DFT results

DFT-HSE06 run on OZn, Na atom occupying a Zn lattice site (NaZn) (remark: this charge state isn't settled) finished: minimum Na–O interatomic distance in charge state -1 = 2.16 Å, magnitude of the Na displacement from its lattice site for defect charge -1 = 0.01 Å
DFT-HSE06 run on corundum-type Ga2O3, Na atom occupying a Ga lattice site (NaGa) finished: minimum Na–O interatomic distance in charge state +4 = 2.04 Å, magnitude of the Na displacement from its lattice site for defect charge +4 = 0.49 Å, minimum Na–O interatomic distance in charge state +2 = 2.04 Å, magnitude of the Na displacement from its lattice site for defect charge +2 = 0.23 Å, minimum Na–O interatomic distance in charge state +1 = 2.07 Å, magnitude of the Na displacement from its lattice site for defect charge +1 = 0.36 Å